DFT results

With PBE+D4, we obtain for K$_5$AuAs$_2$ (space group P6$_3$/mmc, #194) a calculated energy gap of 0.42 eV.
With HSE06@PBE, we obtain for strontium carbide (SrC$_2$) (space group I4/mmm, #139) (with the lattice vectors of CaC$_2$) a calculated energy gap of 2.27 eV.
With DFT-PBE, we obtain for MgZnSiO$_4$ (space group C2/m, #12) (-2% uniaxial deformation along [010]) a calculated energy gap of 3.16 eV.
Calculations on Al$_5$GaAs$_4$Sb$_2$ (space group P1, #1) (biaxial ε$_∥$ = +2%, (100) plane) with PBE0@PBE yield a calculated energy gap of 2.05 eV.
Calculations on alpha-PbO (space group P4/nmm) with DFT-HSE06 yield a calculated energy gap of 2.02 eV. Experiment gives it a band gap of 1.92 eV (α-PbO litharge, tetragonal).
With SCAN, we obtain for a sheet of Sb2S3 (+0.5% biaxial strain in its plane) a calculated energy gap of 0.89 eV.
With WC, we obtain for Ti4AlGeC2 (space group P-6m2) a calculated energy gap of 0.00 eV.
Calculations on HfPtSe$_4$ (space group P2/m, #10) (at p = 8 GPa) with rev-vdW-DF2 yield a calculated energy gap of 0.00 eV.